DFT results

Sc3InGaN5 (Imm2), (010) surface, 6.8 Å film
functional: PET-MAD-S 1.6 (machine-learned potential)
surface energy σ: 1.2 J/m2

(100)-oriented orthorhombic Al3Ca2 surface (Fdd2), 7.6 Å thick layer
functional: hybrid DFT (HSE06)
remark: doubtful: it includes the strain energy of another functional's geometry
surface energy σ: 0.8 J/m2

Sr4Ca3Zn2 (C2/m), (010) surface, 8.5 Å film
functional: WC
remark: doubtful: it includes the strain energy of another functional's geometry
surface energy σ: 0.7 J/m2

(010)-oriented monoclinic Pb3S4Sn surface (C2/m), 10.4 Å thick layer
functional: r2SCAN+SOC
remark: doubtful: it includes the strain energy of another functional's geometry
surface energy σ: 0.4 J/m2

(11-20)-oriented trigonal H6Mg2Sr surface (P-31m), 10.2 Å thick layer
functional: hybrid DFT (HSE06)
remark: doubtful: the cells may differ in a second way, such as a distortion that only some of them made, so their differences needn't come from the stated change
surface energy σ: 0.5 J/m2

(100)-oriented orthorhombic AlP3Si surface (Pnma), 5.9 Å thick layer
functional: MS0
remark: doubtful: it includes the strain energy of another functional's geometry
surface energy σ: 0.6 J/m2

(11-20)-oriented trigonal AgCdNaSe2 surface (P3m1), 8.7 Å thick layer
functional: vdW-DF-cx
remark: doubtful: it includes the strain energy of another functional's geometry
surface energy σ: 0.5 J/m2

(100)-oriented triclinic As2Pd8Sn surface (P-1), 8.9 Å thick layer
functional: BEEF-vdW
remark: doubtful: it includes the strain energy of another functional's geometry
surface energy σ: 1.0 J/m2

orthorhombic CoGe (cobalt monogermanide) (Pnma), (001)-oriented surface, 12.1 Å thick layer
functional: DFT (LDA)
remark: doubtful: it includes the strain energy of another functional's geometry
surface energy σ: 2.2 J/m2

YFeIrSi2 (I-4m2), (100) surface, 6.0 Å film
functional: hybrid DFT (HSE06)
remark: doubtful: it includes the strain energy of another functional's geometry
surface energy σ: 1.7 J/m2

Cu2GeSe3 (Cmc21), (100) surface, 5.8 Å film
functional: hybrid DFT (HSE06)
surface energy σ: 0.2 J/m2

(110)-oriented tetragonal Al4MnPd3 surface (P4/mmm), 10.5 Å thick layer
functional: HSE12
remark: doubtful: it includes the strain energy of another functional's geometry
surface energy σ: 1.1 J/m2

YAgSe2 (P-421m), (100) surface, 13.2 Å film
functional: r2SCAN+rVV10
remark: doubtful: it includes the strain energy of another functional's geometry
surface energy σ: 0.7 J/m2

(11-20)-oriented trigonal C4Hf2SiZr surface (P3m1), 5.2 Å thick layer
functional: HSE12s
remark: doubtful: it includes the strain energy of another functional's geometry
surface energy σ: 1.9 J/m2

(100)-oriented tetragonal CeRuSi3 surface (I4mm), 6.2 Å thick layer
functional: hybrid DFT (HSE06)
remark: doubtful: it includes the strain energy of another functional's geometry
surface energy σ: 1.6 J/m2

(010)-oriented orthorhombic CsPdRbS2 surface (Imm2), 11.0 Å thick layer
functional: hybrid DFT (HSE06)
surface energy σ: 0.5 J/m2

(110)-oriented tetragonal AlPd4Sc5 surface (P4/mmm), 7.0 Å thick layer
functional: DFT (r2SCAN)
surface energy σ: 1.3 J/m2

(100)-oriented monoclinic AgCl6InK surface (C2), 13.8 Å thick layer
functional: DFT (r2SCAN)
surface energy σ: 0.1 J/m2

Nb2Ni (I4/mcm), (101) surface, 11.4 Å film
functional: r2SCAN+rVV10
surface energy σ: 2.9 J/m2

(11-20)-oriented trigonal PdRh surface (P3m1), 5.4 Å thick layer
functional: DFT-PBEsol
surface energy σ: 2.4 J/m2

(001)-oriented tetragonal N4Ti4V surface (I4/m), 4.2 Å thick layer
functional: hybrid DFT (HSE06)
remark: doubtful: it includes the strain energy of another functional's geometry
surface energy σ: 1.7 J/m2

(110)-oriented tetragonal Co4Hf5Pd surface (P4/mmm), 8.8 Å thick layer
functional: DFT-PBEsol
surface energy σ: 1.8 J/m2

CaCo2SiP (I4mm), (100) surface, 5.7 Å film
functional: MACE-MPA-0 (machine-learned potential)
surface energy σ: 1.5 J/m2

Rb2Li2PbO4 (C2/m), (010) surface, 3.4 Å film
functional: DFT (r2SCAN)
surface energy σ: 0.7 J/m2

(010)-oriented monoclinic Al3As5In2 surface (Cm), 6.2 Å thick layer
functional: DFT (r2SCAN)
surface energy σ: 0.8 J/m2

Fe2Co3Ge (P-3m1), (10-10) surface, 10.3 Å film
functional: PET-OMat-S (machine-learned potential)
surface energy σ: 2.1 J/m2

(001)-oriented orthorhombic Sc2SeSi surface (Cmcm), 3.7 Å thick layer
functional: hybrid DFT (HSE06)
remark: doubtful: it includes the strain energy of another functional's geometry
surface energy σ: 1.2 J/m2

(001)-oriented orthorhombic BaNiSi surface (Cmce), 15.0 Å thick layer
functional: MACE-MPA-0 (machine-learned potential)
surface energy σ: 1.0 J/m2

(101)-oriented tetragonal Ca4Sr3 surface (I4/mmm), 9.0 Å thick layer
functional: SCAN+rVV10
remark: doubtful: it includes the strain energy of another functional's geometry
surface energy σ: 0.5 J/m2

(11-20)-oriented trigonal BaPd2Sb2Zr surface (P-3m1), 9.1 Å thick layer
functional: PET-OMAD-S (machine-learned potential)
surface energy σ: 0.9 J/m2

(010)-oriented monoclinic Cd3PbS4 surface (Cm), 10.5 Å thick layer
functional: DFT (LDA)
remark: doubtful: it includes the strain energy of another functional's geometry
surface energy σ: 0.4 J/m2

(100)-oriented orthorhombic Pt2SiY surface (Pnma), 3.6 Å thick layer
functional: r2SCAN+SOC
surface energy σ: 1.7 J/m2